DFT results

rhombohedral Mg2CoCd3 (No. 166) by HSE -> density of states within about 0.4 eV of the Fermi level 0.238 states/eV per atom, spin polarisation near the Fermi level -9.12 %, largest spin moment on one atom 1.975 μB
orthorhombic ordered CoAl0.5Ga0.5Ge (No. 26), superlattice with a 1 + 1 repeat by LDA -> density of states within about 0.4 eV of the Fermi level 0.559 states/eV per atom
Sc2Ti2GaGe (P4mm), 1 + 1 superlattice by WC -> density of states within about 0.4 eV of the Fermi level 1.057 states/eV per atom, largest spin moment on one atom 0.005 μB
trigonal LaZrCo2Ge2 (No. 164) by v2-sregTM -> density of states within about 0.4 eV of the Fermi level 0.660 states/eV per atom